Computed values

We ran r2SCAN on the (20-21) hexagonal Ta3VN4 surface (space group #187) and found that its surface energy per unit area is 2.99 J/m2.
When the (001) tetragonal Ta5Mo2C5 surface (space group #139) is calculated with r2SCAN, the surface energy per unit area is 1.77 J/m2.
When the (100) surface of RbNi4Pb4Bi8 (space group P21) (no spin) is calculated with r2SCAN, the surface energy per unit area is 0.08 J/m2.
We ran r2SCAN on the (010) surface of La(SeO3)F (space group P21/c) and found that its surface energy per unit area is 0.45 J/m2.
When the (110) orthorhombic Mg2CdS3 surface (space group #36) is calculated with r2SCAN, the surface energy per unit area is 0.55 J/m2.
We ran r2SCAN on the (111) tetragonal Cu2SeS surface (space group #115) and found that its surface energy per unit area is 0.53 J/m2.
We ran r2SCAN on the (112) CuAu-ordered InAlAs2 surface and found that its surface energy per unit area is 0.69 J/m2.
When the (111) cubic Ca2As7I surface (space group #198) is calculated with r2SCAN, the surface energy per unit area is 0.27 J/m2.
When the (30-1) monoclinic Hf4Ir2Pd2Sn2SbAs surface (space group #5) is calculated with r2SCAN, the surface energy per unit area is 1.81 J/m2.
When the (01-18) rhombohedral Cu15TaNb4S20 surface (space group #160) is calculated with r2SCAN (remark: may be polar), the surface energy per unit area is 0.61 J/m2.
When the (001) orthorhombic Tl2WO6 surface (space group #60) is calculated with r2SCAN (remark: perhaps lowered by a distortion), the surface energy per unit area is 0.68 J/m2.
When the (201) monoclinic SrMgCdP2 surface (space group #11) is calculated with PBEsol, the surface energy per unit area is 0.57 J/m2.
We ran r2SCAN+rVV10 on the (100) monoclinic Li7BiS2 surface (space group #12) and found that its surface energy per unit area is 0.49 J/m2.
When the (21-30) surface of B24SbAs23 (space group P31m) is calculated with r2SCAN+rVV10, the surface energy per unit area is 1.50 J/m2.
We ran r2SCAN on the (100) orthorhombic Cd3Sb2O6 surface (space group #55) and found that its surface energy per unit area is 0.45 J/m2.
We ran r2SCAN on the (001) monoclinic Y5Ag2 surface (space group #15) and found that its surface energy per unit area is 1.06 J/m2.